LaRuPbSi (P21/m, no. 11) by PBEsol → volume 21.9 A^3/atom
NbAgGe2 (P4/nmm) by PBEsol → E_f -0.22 eV atom⁻¹